We ran HSE on Ba₄DyO(BO₃)₃ (#8) (remark: 4f levels left out) and found that its calculated minimum direct band gap is 5.58 eV.
We ran r²SCAN on niobium beryllium germanide (Nb₂BeGe) (#11) and found that its ΔEf is -0.51 eV/atom.
When indium aluminum nitride (InAl₂N₃) (#36) is calculated with an optimally tuned hybrid with spin-orbit coupling, the calculated band-gap energy is 3.86 eV.
When rubidium zirconium arsenide (Rb₂ZrAs₂) (#72) is calculated with r²SCAN, the net spin moment is 0.00 μ_B/atom.
When rubidium platinum germanide (Rb₂Pt₂Ge) (#66) (non-spin-polarized) is calculated with optB86b-vdW, the crystal density is 8.26 g/cm^3 and the density of states at the Fermi energy is 0.406 per eV per atom.
When face-centered cubic Ir is calculated with RPA on RPBE's orbitals, for r2SCAN+rVV10's lowest face, the surface energy in the random phase approximation is 2.87 J/m2.
When ScNiAsO (#129) is calculated with r²SCAN, the average volume per atom is 13.9 Å³/atom.
We ran r²SCAN on calcium yttrium platinum phosphide (CaY₁₅Pt₁₆P₁₆) (#42) and found that its B0 is 135 GPa.